Simulation summary

HSE06 predicts that Rb2Hg2SnI4 (I4/mmm) has a calculated electronic band gap of 0.0 eV.
r²SCAN predicts that Fe4NiRh3 (I4/mmm) has a G of 65.8 GPa, a Young's modulus (Y) of 178 GPa, a Poisson ratio of 0.36, a theoretical density of 9.44 g/cc, a bulk modulus of 205 GPa and a universal elastic anisotropy index of 2.8.
r2SCAN+rVV10 shifted to the HSE06 gap gives PbMgSn2Br8 (P2/m) an optical absorption edge at 1 μm⁻¹ (direct transitions only) of 3.22 eV, a calculated offset of the absorption onset above the band gap of 0.17 eV, an optical absorption edge at 10 μm⁻¹ (direct transitions only) of 3.48 eV, an α_dir(589 nm) of 0.00 per μm and an ideal PCE at 0.5 μm absorber thickness (direct transitions only) of 2.6 %.
r2SCAN+rVV10 predicts that Sr4As3 (I-43d) has an orbital-resolved DOS at E_F for Sr 4d (eV⁻¹ per Sr atom) of 0.32, an orbital-resolved DOS at E_F for As 4s (eV⁻¹ per As atom) of 0.007 and an orbital-resolved DOS at E_F for As 4p (eV⁻¹ per As atom) of 1.59.
r²SCAN predicts that LiCu2PdCl6 (P1) has an electron effective mass at 6° from the b axis of 1.9 m₀, a m_e* at 15° from c of 5.2 m₀ and a m_n* at 15° to the bc-plane normal of 14 m₀.
r²SCAN gives Nb2GaSb3 (P-4m2) an average Bader volume per Nb atom of 16.1 Å³, an average Bader volume per Ga atom of 16.4 Å³ and an average Bader volume per Sb atom of 24.8 Å³.
r²SCAN predicts that Ti4V4Mo3 (C2/m) has a bulk modulus K of 149 GPa.
r2SCAN+rVV10 gives Na2PuCdSb2 (Pmc2_1) a Cd–Sb nearest-neighbor distance of 2.86 Å, a Na–Sb nearest-neighbor distance of 3.08 Å and a Pu–Sb nearest-neighbor distance of 3.18 Å.